DFT results

V_O near the Si4O5N2/Si(001) interface, 4.7 Å into the amorphous Si4O5N2 from interface 1, total charge 0, reaction: among the atoms of Si-Si + H2O, a step that breaks O-H and forms Si-H
functional: DFT (r2SCAN)
remark: one path at one site in one model; may include a change elsewhere in the stack; not checked against measurements
energy change from the isolated neutral site and gaseous H2O to the initial state: -0.05 eV
E_FS − E(site⁰) − E(H2O, gas): -3.40 eV

a regular In-O bond near the interface of amorphous SiO2 on amorphous InGaZnO4 (model 2), 0.2 Å into the amorphous SiO2 from interface 2, total charge 0, reaction: In-O + H2O → In-OH + H-O
functional: hybrid DFT (HSE06)
remark: one path at one site in one model; the bonds that change differ from those named; the reactants have a lower arrangement; not checked against measurements
energy change from the isolated neutral site and gaseous H2O to the initial state: 0.20 eV

regular zinc-oxygen bond near the interface of amorphous Al2O3 on amorphous InGa3Zn2O8, 0.5 Å into the amorphous InGa3Zn2O8 from interface 2, total charge 0, reaction: among the atoms of Zn-O + H2O, a step that breaks O-Al, Al-O and O-H and forms In-O, O-Al and O-H
functional: DFT (r2SCAN)
remark: one path at one site in one model; not checked against measurements
energy change from the isolated neutral site and gaseous H2O to the initial state: 0.03 eV
E_FS − E(site⁰) − E(H2O, gas): 0.25 eV

V_O near the interface of SiO2 on Si0.75Ge0.25(001), Si0.75Ge0.25 lattice-matched in plane to Si, 2.0 Å into the amorphous SiO2 from interface 1, total charge 0, reaction: Si-Si + H2O → Si-OH + H-Si
functional: HISS
remark: one path at one site in one model; not checked against measurements
energy change from the isolated neutral site and gaseous H2O to the initial state: -0.04 eV
E_TS − E(site⁰) − E(H2O, gas): 1.07 eV
E_FS − E(site⁰) − E(H2O, gas): -1.41 eV

O vacancy near the SiO2/4H-SiC interface on the polar basal-plane faces, 0.4 Å into the amorphous SiO2 from interface 2, the C face, (000-1), of 4H-SiC against SiO2, total charge 0, reaction: Si-C + H2O → Si-OH + H-C
functional: HISS
remark: one path at one site in one model; not checked against measurements
energy change from the isolated neutral site and gaseous H2O to the initial state: 1.04 eV
E_TS − E(site⁰) − E(H2O, gas): 1.23 eV
E_FS − E(site⁰) − E(H2O, gas): -1.95 eV

V_O near the GeO2/Ge(001) interface, 0.6 Å into the amorphous GeO2 from interface 1, total charge 0, reaction: Ge-Ge + H2O → Ge-OH + H-Ge
functional: hybrid DFT (HSE06)
remark: one path at one site in one model; an end point may not be fully relaxed; may include a change elsewhere in the stack; not checked against measurements
energy change from the isolated neutral site and gaseous H2O to the initial state: 0.25 eV
E_TS − E(site⁰) − E(H2O, gas): 0.68 eV
E_FS − E(site⁰) − E(H2O, gas): -0.30 eV

regular Si-N bond near the interface of nitrided SiO2 on Si(001), 1.5 Å into the amorphous SiO2 from interface 1, total charge 0, reaction: Si-N + H2O → Si-OH + H-N
functional: hybrid DFT (HSE06)
remark: one path at one site in one model; not checked against measurements
energy change from the isolated neutral site and gaseous H2O to the initial state: 0.70 eV
E_TS − E(site⁰) − E(H2O, gas): 1.94 eV
E_FS − E(site⁰) − E(H2O, gas): 0.93 eV

regular hafnium-oxygen bond near the interface of amorphous HfO2 on amorphous In2O3, 1.5 Å into the amorphous HfO2 from interface 2, total charge 0, reaction: Hf-O + H2O → Hf-OH + H-O
functional: r²SCAN+rVV10
remark: one path at one site in one model; the bonds that change differ from those named; not checked against measurements
energy change from the isolated neutral site and gaseous H2O to the initial state: -0.54 eV
E_TS − E(site⁰) − E(H2O, gas): 0.19 eV
E_FS − E(site⁰) − E(H2O, gas): -0.15 eV